formula  symmetry  functional  result
Ba2CoSi2O7  C2/c  r²SCAN+U  avg. spin mag. moment per Co (own + induced) 3 μ_B
Ti4Co2Pt3  P-3m1  r²SCAN  avg. spin mag. moment per Co (own + induced) 1.86 μ_B
MnPt2O6  P-31m  r²SCAN  avg. spin mag. moment per Mn (own + induced) 3 μ_B
Cs8Fe2O7  P21/c  r²SCAN  avg. spin mag. moment per Fe (own + induced) 4.88 μ_B
EuInBr3  Cmcm  r²SCAN+U  avg. spin mag. moment per Eu (own + induced) 6.97 μ_B
ScVO3  Pnma  r²SCAN+U  avg. spin mag. moment per V (own + induced) 2 μ_B
BaFeMo2O8  C2/m  r²SCAN+U  avg. spin mag. moment per Fe (own + induced) 4 μ_B
KFeCr2O7(O2)  P21/m  r²SCAN+U  avg. spin mag. moment per Fe (own + induced) 5 μ_B